DFT results

a mean-field microkinetic model on optB88-vdW//rev-vdW-DF2 (worse than guessing on published processes) gives thermally driven atomic layer deposition of TiSi₂ on TiSi₂(111) (C54 phase, Si termination) with the TiI₄ half-cycle followed by the SiH₃Cl half-cycle (doses: 10 Pa for 2 s then 100 Pa for 10 s, with 5 s purges) (remark: this model missed its lab check; some by-products' volatility is assumed; saturation is unsure, as dense layers rebuild the surface; no growth of TiSi2; that may be false, as this functional puts deposition too far uphill) a net Si growth per cycle (200 °C) of 0.00 atoms/nm² and a net Ti growth per cycle (200 °C) of 0.00 atoms/nm². a mean-field microkinetic model on r2SCAN+rVV10//rev-vdW-DF2 (worse than guessing on published processes) predicts that thermal ALD of WSi₂ on Si-terminated tetragonal WSi₂(112) using WOCl₄, SiH₄ and H₂ in sequence (doses: 10 Pa for 2 s then 100 Pa for 10 s then 100 Pa for 10 s, with 5 s purges) (remark: this model missed its lab check; some by-products' volatility is assumed; saturation is unsure, as dense layers rebuild the surface; no growth of WSi2, with solid SiO2 favoured; that may be false, as this functional puts deposition too far uphill; not yet steady) has a net Si growth per cycle (200 °C) of 0.00 atoms/nm², a net W growth per cycle (200 °C) of 0.00 atoms/nm², a net Si growth per cycle (300 °C) of 0.00 atoms/nm² and a net W growth per cycle (300 °C) of 0.00 atoms/nm². a mean-field microkinetic model on optB88-vdW//rev-vdW-DF2 (worse than guessing on published processes) gives thermal ALD of TaSi₂ on Si-terminated TaSi₂(10-12) using TaI₅, SiHCl₃ and H₂ in sequence (doses: 10 Pa for 2 s then 100 Pa for 10 s then 100 Pa for 10 s, with 5 s purges) (remark: this model missed its lab check; growth from the precursor alone may be false; saturation is unsure, as dense layers rebuild the surface; etching; that may be false, as this functional puts deposition too far uphill; the amount may depend on the film's assumed reach) a net Si growth per cycle (300 °C) of -7.5 atoms/nm², a net Ta growth per cycle (300 °C) of -3.8 atoms/nm², a net Si growth per cycle (400 °C) of -10 atoms/nm² and a net Ta growth per cycle (400 °C) of -5.0 atoms/nm².